First-principles data

crystal & case & method & remark & domain-wall step barrier through the defect, easier direction [eV] & activation energy of the single wall step that crosses the defect, taken in the harder direction [eV] & highest overall energy barrier for domain-wall motion past the defect in the easier direction [eV] & overall DW propagation barrier across the defect site (harder direction) [eV] \\
\hline
substitutional Hf on the Zn site at the 180° domain wall lying in the (21-30) plane of wurtzite ZnO & IDB* wall with one kink per 2.5 unit cells, moving by kink propagation, q = +2, wall area per defect 89 Å² & r²SCAN+rVV10 & not checked against measurements; uncorrected for its images' field, which can attract the wall & 0.088 & 0.090 & 0.792 & 0.794 \\
substitutional O on the N site at the 180° domain wall lying in the (11-20) plane of wurtzite GaN & armchair inversion domain boundary, supercell charge +1, wall cross-section 114 Å² per defect, wall advancing without bending & PBEsol on r²SCAN+rVV10 geometries & not checked against measurements; uncorrected for its images' field, which can attract the wall & 2.027 & 2.028 & 2.339 & 2.340 \\
Gd-for-Zr substitution at the (100)-plane 180° ferroelectric domain wall in o-phase (Pca2_1) ZrO$_{2}$ & same tetragonal distortion in both domains, no polar-layer offset, q = -1, defect at nonpolar parent coordinates (0, 0, 0), 51 Å² of DW per defect, DW motion without O leaving its cation tetrahedron & LDA on r²SCAN+rVV10 geometries & not checked against measurements; the fixed cell favours places midway through a step; depends on the cell's width; uncorrected for its images' field, which can attract the wall & 0.027 & 0.030 & 0.252 & 0.257 \\